Ir$_2$In$_3$ in P$\bar{3}$m1 was studied in r²SCAN (remark: metallic, and in good metals electrons carry most of the heat), where its Wiedemann–Franz electronic thermal conductivity at 300 K equals 42 W/(m K), its K/G equals 2.77, its longitudinal speed of sound equals 4.22 km s⁻¹, its transverse sound velocity equals 2.08 km s⁻¹, its average sound velocity equals 2.34 km s⁻¹, its T$_{Debye}$ equals 259 K and its lower limit of lattice thermal conductivity equals 0.65 W/(m K).

Within r²SCAN, Pd$_2$PtZn in P4/mmm (remark: metallic, and in good metals electrons carry most of the heat) is found to have a Wiedemann–Franz electronic thermal conductivity at 300 K of 53 W/(m K), a K/G of 2.92, a longitudinal speed of sound of 4.57 km s⁻¹, a transverse sound velocity of 2.22 km s⁻¹, an average sound velocity of 2.49 km s⁻¹, a T$_{Debye}$ of 304 K and a lower limit of lattice thermal conductivity of 0.84 W/(m K).

Within r²SCAN, A15 Nb$_3$Si in Pm$\bar{3}$n (remark: metallic, and in good metals electrons carry most of the heat) is found to have a Wiedemann–Franz electronic thermal conductivity at 300 K of 6.5 W/(m K), a K/G of 2.40, a longitudinal speed of sound of 6.12 km s⁻¹, a transverse sound velocity of 3.17 km s⁻¹, an average sound velocity of 3.55 km s⁻¹, a T$_{Debye}$ of 414 K and a lower limit of lattice thermal conductivity of 1.1 W/(m K). In the lab, it shows a Debye temperature of 310 K (A15).

CaMg2Au4 in I4/mmm was studied in r²SCAN (remark: metallic, and in good metals electrons carry most of the heat), where its Wiedemann–Franz electronic thermal conductivity at 300 K equals 66 W/(m K), its K/G equals 3.00, its longitudinal speed of sound equals 3.40 km s⁻¹, its transverse sound velocity equals 1.63 km s⁻¹, its average sound velocity equals 1.84 km s⁻¹, its T$_{Debye}$ equals 203 K and its lower limit of lattice thermal conductivity equals 0.51 W/(m K).

Within r²SCAN, Mg$_4$RhIrGe$_2$ in P$\bar{6}$m2 (remark: metallic, and in good metals electrons carry most of the heat) is found to have a Wiedemann–Franz electronic thermal conductivity at 300 K of 61 W/(m K), a K/G of 1.71, a longitudinal speed of sound of 5.35 km s⁻¹, a transverse sound velocity of 3.07 km s⁻¹, an average sound velocity of 3.41 km s⁻¹, a T$_{Debye}$ of 392 K and a lower limit of lattice thermal conductivity of 0.96 W/(m K).

MgHfSb in P4/nmm was studied in r²SCAN (remark: metallic, and in good metals electrons carry most of the heat), where its Wiedemann–Franz electronic thermal conductivity at 300 K equals 47 W/(m K), its K/G equals 1.74, its longitudinal speed of sound equals 4.19 km s⁻¹, its transverse sound velocity equals 2.39 km s⁻¹, its average sound velocity equals 2.66 km s⁻¹, its T$_{Debye}$ equals 279 K and its lower limit of lattice thermal conductivity equals 0.62 W/(m K).

Within r²SCAN, C40 HfSn$_2$ (remark: metallic, and in good metals electrons carry most of the heat) is found to have a Wiedemann–Franz electronic thermal conductivity at 300 K of 38 W/(m K), a K/G of 1.66, a longitudinal speed of sound of 4.21 km s⁻¹, a transverse sound velocity of 2.44 km s⁻¹, an average sound velocity of 2.71 km s⁻¹, a T$_{Debye}$ of 286 K and a lower limit of lattice thermal conductivity of 0.64 W/(m K).

Y$_3$CuAl$_5$ in P$\bar{6}$2m was studied in r²SCAN (remark: metallic, and in good metals electrons carry most of the heat), where its Wiedemann–Franz electronic thermal conductivity at 300 K equals 19 W/(m K), its K/G equals 1.42, its longitudinal speed of sound equals 6.16 km s⁻¹, its transverse sound velocity equals 3.71 km s⁻¹, its average sound velocity equals 4.10 km s⁻¹, its T$_{Debye}$ equals 448 K and its lower limit of lattice thermal conductivity equals 1.0 W/(m K).

Within r2SCAN+rVV10, La$_4$As$_3$ in I$\bar{4}$3d (remark: metallic, and in good metals electrons carry most of the heat) is found to have a charge-carrier thermal conductivity LσT at 300 K calculated with r²SCAN of 3.3 W/(m K), a K/G of 2.01, a longitudinal speed of sound of 4.12 km s⁻¹, a transverse sound velocity of 2.25 km s⁻¹, an average sound velocity of 2.51 km s⁻¹, a T$_{Debye}$ of 247 K and a lower limit of lattice thermal conductivity of 0.52 W/(m K).

Within r²SCAN, D022 TaAl$_3$ in I4/mmm (remark: metallic, and in good metals electrons carry most of the heat) is found to have a Wiedemann–Franz electronic thermal conductivity at 300 K of 30 W/(m K), a K/G of 1.24, a longitudinal speed of sound of 6.53 km s⁻¹, a transverse sound velocity of 4.07 km s⁻¹, an average sound velocity of 4.49 km s⁻¹, a T$_{Debye}$ of 534 K and a lower limit of lattice thermal conductivity of 1.3 W/(m K).

Within r²SCAN, YNiAl2 in Cmcm (remark: metallic, and in good metals electrons carry most of the heat) is found to have a Wiedemann–Franz electronic thermal conductivity at 300 K of 38 W/(m K), a K/G of 1.51, a longitudinal speed of sound of 6.22 km s⁻¹, a transverse sound velocity of 3.69 km s⁻¹, an average sound velocity of 4.08 km s⁻¹, a T$_{Debye}$ of 466 K and a lower limit of lattice thermal conductivity of 1.1 W/(m K).

Within r²SCAN, Zr$_2$TiN in Immm (remark: metallic, and in good metals electrons carry most of the heat) is found to have a Wiedemann–Franz electronic thermal conductivity at 300 K of 21 W/(m K), a K/G of 1.90, a longitudinal speed of sound of 6.48 km s⁻¹, a transverse sound velocity of 3.60 km s⁻¹, an average sound velocity of 4.01 km s⁻¹, a T$_{Debye}$ of 465 K and a lower limit of lattice thermal conductivity of 1.2 W/(m K).

Within r²SCAN, Ir$_2$Si in Pnma (remark: metallic, and in good metals electrons carry most of the heat) is found to have a Wiedemann–Franz electronic thermal conductivity at 300 K of 16 W/(m K), a K/G of 2.58, a longitudinal speed of sound of 5.20 km s⁻¹, a transverse sound velocity of 2.63 km s⁻¹, an average sound velocity of 2.95 km s⁻¹, a T$_{Debye}$ of 369 K and a lower limit of lattice thermal conductivity of 1.0 W/(m K).

TaNbSi2P2 in P4mm was studied in r²SCAN (remark: metallic, and in good metals electrons carry most of the heat), where its Wiedemann–Franz electronic thermal conductivity at 300 K equals 15 W/(m K), its K/G equals 1.71, its longitudinal speed of sound equals 6.68 km s⁻¹, its transverse sound velocity equals 3.83 km s⁻¹, its average sound velocity equals 4.25 km s⁻¹, its T$_{Debye}$ equals 512 K and its lower limit of lattice thermal conductivity equals 1.3 W/(m K).

ordered ScTe$_{0.5}$Se$_{0.5}$ in P$\bar{6}$m2 was studied in r²SCAN (remark: metallic, and in good metals electrons carry most of the heat), where its Wiedemann–Franz electronic thermal conductivity at 300 K equals 14 W/(m K), its K/G equals 1.67, its longitudinal speed of sound equals 5.03 km s⁻¹, its transverse sound velocity equals 2.90 km s⁻¹, its average sound velocity equals 3.22 km s⁻¹, its T$_{Debye}$ equals 337 K and its lower limit of lattice thermal conductivity equals 0.74 W/(m K).

Within r²SCAN, ScNbB4 in Immm (remark: metallic, and in good metals electrons carry most of the heat) is found to have a Wiedemann–Franz electronic thermal conductivity at 300 K of 92 W/(m K), a K/G of 1.00, a longitudinal speed of sound of 10.5 km s⁻¹, a transverse sound velocity of 6.85 km s⁻¹, an average sound velocity of 7.50 km s⁻¹, a T$_{Debye}$ of 1056 K and a lower limit of lattice thermal conductivity of 3.0 W/(m K).

Within r²SCAN, PtAu in R-3m (remark: metallic, and in good metals electrons carry most of the heat) is found to have a Wiedemann–Franz electronic thermal conductivity at 300 K of 180 W/(m K), a K/G of 4.49, a longitudinal speed of sound of 3.69 km s⁻¹, a transverse sound velocity of 1.53 km s⁻¹, an average sound velocity of 1.73 km s⁻¹, a T$_{Debye}$ of 203 K and a lower limit of lattice thermal conductivity of 0.58 W/(m K).

Within r²SCAN, TiCu$_4$Ag in F$\bar{4}$3m (remark: metallic, and in good metals electrons carry most of the heat) is found to have a Wiedemann–Franz electronic thermal conductivity at 300 K of 13 W/(m K), a K/G of 2.23, a longitudinal speed of sound of 5.32 km s⁻¹, a transverse sound velocity of 2.82 km s⁻¹, an average sound velocity of 3.15 km s⁻¹, a T$_{Debye}$ of 397 K and a lower limit of lattice thermal conductivity of 1.1 W/(m K).

ZrAu in P4/nmm was studied in r²SCAN (remark: metallic, and in good metals electrons carry most of the heat), where its Wiedemann–Franz electronic thermal conductivity at 300 K equals 46 W/(m K), its K/G equals 2.27, its longitudinal speed of sound equals 4.26 km s⁻¹, its transverse sound velocity equals 2.24 km s⁻¹, its average sound velocity equals 2.51 km s⁻¹, its T$_{Debye}$ equals 275 K and its lower limit of lattice thermal conductivity equals 0.66 W/(m K).

Within r²SCAN, Ti2MoNi in P4/mmm (remark: metallic, and in good metals electrons carry most of the heat) is found to have a Wiedemann–Franz electronic thermal conductivity at 300 K of 25 W/(m K), a K/G of 2.46, a longitudinal speed of sound of 6.17 km s⁻¹, a transverse sound velocity of 3.17 km s⁻¹, an average sound velocity of 3.55 km s⁻¹, a T$_{Debye}$ of 433 K and a lower limit of lattice thermal conductivity of 1.2 W/(m K).

Within r²SCAN, CaLaZn in I4mm (remark: metallic, and in good metals electrons carry most of the heat) is found to have a Wiedemann–Franz electronic thermal conductivity at 300 K of 7.0 W/(m K), a K/G of 1.50, a longitudinal speed of sound of 3.59 km s⁻¹, a transverse sound velocity of 2.13 km s⁻¹, an average sound velocity of 2.36 km s⁻¹, a T$_{Debye}$ of 224 K and a lower limit of lattice thermal conductivity of 0.45 W/(m K).

Within r²SCAN, NbMoGe$_4$ in C2/m (remark: metallic, and in good metals electrons carry most of the heat) is found to have a Wiedemann–Franz electronic thermal conductivity at 300 K of 36 W/(m K), a K/G of 1.25, a longitudinal speed of sound of 6.31 km s⁻¹, a transverse sound velocity of 3.93 km s⁻¹, an average sound velocity of 4.33 km s⁻¹, a T$_{Debye}$ of 515 K and a lower limit of lattice thermal conductivity of 1.3 W/(m K).

Within r²SCAN, MgTaRuRh in F$\bar{4}$3m (remark: metallic, and in good metals electrons carry most of the heat) is found to have a Wiedemann–Franz electronic thermal conductivity at 300 K of 50 W/(m K), a K/G of 1.90, a longitudinal speed of sound of 5.68 km s⁻¹, a transverse sound velocity of 3.16 km s⁻¹, an average sound velocity of 3.52 km s⁻¹, a T$_{Debye}$ of 424 K and a lower limit of lattice thermal conductivity of 1.1 W/(m K).

LaZrAs in P4/nmm was studied in r2SCAN+rVV10 (remark: metallic, and in good metals electrons carry most of the heat), where its charge-carrier thermal conductivity LσT at 300 K calculated with r²SCAN equals 14 W/(m K), its K/G equals 1.78, its longitudinal speed of sound equals 4.53 km s⁻¹, its transverse sound velocity equals 2.56 km s⁻¹, its average sound velocity equals 2.85 km s⁻¹, its T$_{Debye}$ equals 291 K and its lower limit of lattice thermal conductivity equals 0.63 W/(m K).